1. NH₃/porous graphene (one molecule, free-standing sheet, one C6 ring removed, 6 rim atoms with one H each): transition-state theory on rev-vdW-DF2 on r2SCAN+rVV10 geometries (remark: not checked against measurements; rough, by a factor of ten or more; no tunnelling) log10(k/s⁻¹) for crossing the permeation barrier, per pore, from the gas at 1 bar and 25 °C -26.8, log10(k/s⁻¹) for crossing the permeation barrier, per pore, from the gas at 1 bar and 400 °C -9.3